DFT results

- aqueous-phase [Ta(OH)$_{4}$(H$_{2}$O)$_{2}$]+, distorted octahedral, singlet: ωB97M-V/SMD//B3LYP-D4 with no outer waters lowest Ta–OH Wiberg bond index 0.93, Ta–OH Wiberg bond order (highest value) 1.00, smallest WBI between Ta and a coordinated water molecule 0.31, largest Ta–water Wiberg bond order 0.33